Computed values

Calculations on the (1 1 2) face of Zr2Sb [I4/mmm] with r²SCAN yield a surface energy of 1.28 J/m².
Calculations on the (201) surface of BeGa2O4 [Pnma] with r2SCAN+U yield a surface energy of 1.62 J/m².
Calculations on the (0 0 1) face of stannite Cu2CdSiTe4 [I-42m] with r²SCAN (remark: may be polar) yield a surface energy of 0.84 J/m².
Calculations on the (1 0 0) face of RuIn3 [P42/mnm] with r²SCAN yield a surface energy of 1.25 J/m².
With r2SCAN+rVV10, we obtain for the (1 0 0) face of GdZnSi3 [Cmmm] (remark: perhaps lowered by a distortion) a surface energy of 0.81 J/m².
With r2SCAN+rVV10, we obtain for the (1 0 0) face of ordered In0.75Ga0.25Bi [P-43m] a surface energy of 0.46 J/m².
With r²SCAN, we obtain for the (1 0 5) face of Cu2Ag3 [P4/nmm] a surface energy of 1.14 J/m².
Calculations on the (0 0 1) face of Hf4AlSi [I422] with r2SCAN+rVV10 yield a surface energy of 2.44 J/m².
With r2SCAN+rVV10, we obtain for the (0 0 1) face of CdSbSe2Cl [C2/m] a surface energy of 0.29 J/m².
Calculations on the (001) surface of BaCa2Si3O9 [P-1] with r²SCAN yield a surface energy of 0.42 J/m².
Calculations on the (11-20) face of Fe4Co3 [R-3m] with r²SCAN yield a surface energy of 2.56 J/m².
Calculations on the (10-1) surface of Ca4Cu [C2/m] with r²SCAN yield a surface energy of 0.52 J/m².